[DFT (r2SCAN)] alpha-Ti6Sn5: average atomic basin volume of titanium from Bader analysis = 13.2 Å³, average atomic basin volume of tin from Bader analysis = 27.2 Å³
[DFT (r2SCAN)] Zr5Ga2Bi in I4/mcm: average net Bader charge per Zr atom = 0.98 e, average net Bader charge per Ga atom = -1.59 e, average net Bader charge per Bi atom = -1.72 e